- Li4HF3 [Pm-3m]: PET-MAD-S 1.6 (machine-learned potential) formation energy -2.51 eV/atom
- Cu1 Ge2 In1 O6 [R3]: DFT-PBEsol formation energy -1.34 eV/atom
- Ga1 Na1 S1 Te1 [P-3m1]: HSE06+D3(BJ) formation energy -0.26 eV/atom
- Cd1 Mg1 S2 [P3m1]: RPA@r²SCAN formation energy -1.32 eV/atom
- Mg2 Pb2 S1 Se3 [P3m1]: PET-OMat-S+D3(BJ) (machine-learned potential) formation energy -0.79 eV/atom
- Ga1 Li1 Se2 [P-4m2]: PET-MAD-S 1.6 (machine-learned potential) formation energy -1.04 eV/atom
- Cu1 Ga1 Zr1 [P-6m2]: SevenNet-0 (machine-learned potential) (remark: doubtful: it relaxed to a cell whose proportions differ from the given one's by over 8%) formation energy -0.44 eV/atom
- N4 Ru1 W3 [P3m1]: PET-OMat-S (machine-learned potential) formation energy -0.05 eV/atom
- Ti3IrPdIn3 [P-6]: DFT (r2SCAN) formation energy -0.54 eV/atom
- Al1 S2 Sb3 Se2 Te2 [Cm]: r²SCAN+D3(BJ) formation energy -0.39 eV/atom
- Si8 Ta1 W3 [P4/mmm]: r²SCAN+SOC formation energy -0.31 eV/atom
- F4 Mg1 Sr1 [I4_1/a]: DFT (r2SCAN) formation energy -3.97 eV/atom